Calculated properties

| formula | system | theory | lowest harmonic frequency ω$_{min}$ [cm^-1] |
|---|---|---|---|
| gaseous Zn(hfac)2 | corresponding to the crystal of space group C2/c with a primitive cell of 4 formula units, using an ordered model of the disorder | rev-vdW-DF2 | 12 |
| gaseous Lu(C2H12B2N)3(thf) (C2H12B2N has SMILES [BH3-][N+]([BH3-])(C)C) | from the P21/c structure with 4 formula units per primitive unit cell | rev-vdW-DF2 | 34 |
| gaseous Pt(C10H5F7NO)2 (C10H5F7NO has SMILES [O-]C(=Cc1ccccn1)C(F)(F)C(F)(F)C(F)(F)F) | from the crystal with space group P21/c, 2 formula units per primitive cell, hypothetical packing copied from the Pd analogue | rev-vdW-DF2 | 11 |